{"formula": "PtAl", "sg": "Pnma", "experiment": "PtAl (P213): formation enthalpy -47.95 kcal/mol (298 K)", "xc": "HSE06 hybrid DFT", "ΔHf [eV per atom]": -1.12}
{"formula": "Zr2TiTe2", "sg": "Cmcm", "xc": "PET-OMAD-S (machine-learned potential)", "remark": "doubtful: it includes the strain energy of another functional's geometry", "ΔHf [eV per atom]": -0.65}